AlMo3 (Pm-3n), bound Cl–vacancy pair, with the vacancy on the Mo site,, Cl coordinated by 3 Al and 6 Mo; RPBE on rescaled r2SCAN geometries (remark: not checked against measurements); vacancy trapping energy of interstitial chlorine neglecting zero-point energy (positive when trapping is favorable) 5.48 eV; zero-point-corrected vacancy binding energy E_bind of interstitial Cl (ZPE from r2SCAN, positive when binding is favorable) 5.51 eV